DFT-HSE06 predicts that Sc5GeSeS4 (C2/m) has a density of states within about 0.4 eV of the Fermi level of 0.177 states/eV per atom.
DFT-PBEsol predicts that In3Ga2NSb4 (Imm2) has a density of states within about 0.2 eV of the Fermi level of 0.169 states/eV per atom.
DFT (LDA) predicts that La2Zr2O7 pyrochlore has a mean electron mass of 0.93 electron masses.
BEEF-vdW predicts that Bi3RuMn2O9 (C2/m) has a net moment of 0.61 μB per atom.
DFT-r2SCAN predicts that Bi6O8Se (R-3) has a theoretical band gap of 2.29 eV.
WC gives intermetallic CoAuAgIn (I-4m2) a theoretical band gap of 0.00 eV.
DFT-r2SCAN gives ordered Hg0.75Mg0.25S (Amm2) (under +1.2% shear between [001] and [010]) an energy relative to the unstrained cell of 0.270 meV/atom and a shear stress of 0.286 GPa.
evGW@r²SCAN predicts that CdB2O4 (I4/m) (-2.4% uniaxial strain along [001]) has a theoretical smallest direct gap of 6.626 eV.
MACE-MPA-0 (machine-learned potential) predicts that intermetallic Sc4Co2NiZn (R-3m) has a volume of 16.2 Å³ per atom.
HISS predicts that intermetallic V2Au (C2/m) ((100) in-plane biaxial strain of -0.5%) has a theoretical band gap of 0.00 eV.
DFT-PBEsol predicts that intermetallic WMnFeGa (P4_222) (P = 10 GPa) has a volume of 11.9 Å³ per atom.
PBEsol+D3 predicts that ordered Ba0.25Sr0.25Ca0.5Se2 (P422) (keeping the BaSrCa2Te8 lattice) has a hole mass (harmonic mean over directions) of 0.535 m_e.
DFT-HSE06 predicts that intermetallic TiW2Al5 (P4/mmm) (uniaxial strain ε = +1% along [110]) has a density of states within about 0.2 eV of the Fermi level of 0.337 states/eV per atom.
SevenNet-0 (machine-learned potential) gives Cu4ZrS4 (copper zirconium sulfide) (I-42m) a volume of 18.9 Å³ per atom.
SevenNet-0 (machine-learned potential) gives Ca2OsBiO6 (calcium osmium bismuth oxide) (R-3) ((0001) in-plane biaxial strain of -3%) a volume of 13.8 Å³ per atom.
OFR2 predicts that LaCuAg3Si2 (lanthanum copper silver silicide) (Amm2) has a density of states within about 0.2 eV of the Fermi level of 0.339 states/eV per atom.
PBEsol0 gives SnZnSe2 (tin zinc selenide) (P3m1) a theoretical band gap of 1.55 eV.
TPSSh predicts that In5AlAs2P4 (P1) has a theoretical band gap of 1.43 eV.
DFT-PBEsol predicts that La4PtNi2Pd (Pmm2) has a theoretical band gap of 0.00 eV.
rev-vdW-DF2 predicts that Zr4SnSe10 (zirconium tin selenide) (C2/m) has an energy of formation of -1.14 eV per atom.
MS1 gives ordered Ba0.5Ca0.5HfO3 (Fm-3m) a mean electron mass of 0.49 electron masses.
DFT-r2SCAN gives SrTaNO2 (Pmc2_1) (uniaxial strain ε = +1% along [010]) an onset of strong absorption (10 per μm) of 3.157 eV, a reflectance at 589 nm of 21.81 %, a refractive index at 589 nm of 2.734, an extinction coefficient at 589 nm of 0.208, a refractive index at 193 nm of 1.938 and an extinction coefficient at 193 nm of 1.340.
DFT-r2SCAN predicts that Zr2WTi2C5 (zirconium tungsten titanium carbide) (R-3m) (P = 4 GPa) has a change in volume of -1.435 %.
DFT-r2SCAN gives SrNiCuSi (P63mc) (+0.8% uniaxial strain along [11-20]) a volume of 19.0 Å³ per atom.